rigid-ion Morse (force field) predicts that Sr2TiSnO6 (#225) has a highest Γ-point phonon frequency of the simulation cell of 872.6 cm-1.
MACE-MPA-0 (machine-learned potential) gives Bi2PbSnO6 (#146) a highest Γ-point phonon frequency of the simulation cell of 502.9 cm-1.
B3LYP predicts that CsRbInBr5 (#47) has a highest Γ-point phonon frequency of the simulation cell of 183.2 cm-1.
SevenNet-l3i5 (machine-learned potential) gives Tl3SbAs2Te6 (#12) a highest Γ-point phonon frequency of the simulation cell of 138.6 cm-1 and a TlAsTe2–TlSbTe2 mixing energy (R-3m endmembers as reference) of 6.628 meV atom⁻¹.
PET-OMat-S (machine-learned potential) gives Pb4CdS2Te3 (#8) a highest Γ-point phonon frequency of the simulation cell of 191.3 cm-1.
MACE-MPA-0 (machine-learned potential) gives Hf3ZrO2 (#74) a highest Γ-point phonon frequency of the simulation cell of 449.9 cm-1.
MACE-MPA-0 (machine-learned potential) gives SrCaCu4O4 (#119) a highest Γ-point phonon frequency of the simulation cell of 582.0 cm-1 and a SrCu2O2–CaCu2O2 mixing energy (I41/amd endmembers as reference) of 6.705 meV atom⁻¹.
PET-MAD-S 1.6 (machine-learned potential) gives Ba10As3P3 (#38) a highest Γ-point phonon frequency of the simulation cell of 201.9 cm-1.
PET-MAD-S 1.6 (machine-learned potential) predicts that Sn2Ge8Se5STe4 (Amm2) has a highest Γ-point phonon frequency of the simulation cell of 229.1 cm-1.
SevenNet-l3i5 (machine-learned potential) gives Nb16ZrV (C2/m) a highest Γ-point phonon frequency of the simulation cell of 215.4 cm-1 and a Nb8V–Nb8Zr mixing energy (I4/mmm endmembers as reference) of 10.35 meV atom⁻¹.
rigid-ion Morse (force field) gives MgGe2O5 (#55) a highest Γ-point phonon frequency of the simulation cell of 963.1 cm-1.
PET-OMat-S (machine-learned potential) gives Mg2PbCu2In2 (C2/m) a highest Γ-point phonon frequency of the simulation cell of 282.4 cm-1.
EAM (force field) predicts that Ti2Ta2Pt4Al5Cu3 (#42) (remark: doubtful: it relaxed to a cell whose proportions differ from the given one's by over 8%) has a highest Γ-point phonon frequency of the simulation cell of 329.2 cm-1.
PET-OMat-S (machine-learned potential) gives Ba2Sr2RhAu (P-4m2) a highest Γ-point phonon frequency of the simulation cell of 120.3 cm-1.
LDA gives NbNi4Ag (F-43m) a highest Γ-point phonon frequency of the simulation cell of 421.2 cm-1, a ν_VRH of 0.304, a longitudinal wave velocity of the polycrystalline aggregate of 6.178 km s⁻¹, a polycrystalline transverse sound velocity of 3.277 km s⁻¹ and a Debye temperature from elastic wave velocities of 477.4 K.
SevenNet-0 (machine-learned potential) gives Ba2Cu2Cr2Te5S (#6) a highest Γ-point phonon frequency of the simulation cell of 235.5 cm-1.